First-principles data

Formula & Symmetry & Functional & Result \\
\hline
Li2Ir & P63/mmc & DFT (r2SCAN) & volume 14 Å3/atom \\
RbOH·3H2O & P1 & r2SCAN+rVV10 & volume 9 Å3/atom \\
hexagonal CFKMnO$_{3}$ & P-6c2, no. 188 & DFT (r2SCAN) & volume 14 Å3/atom \\
monoclinic F$_{8}$FeRh & C2/m, no. 12 & DFT (r2SCAN) & net magnetic moment μ 0.0 Bohr magnetons per atom \\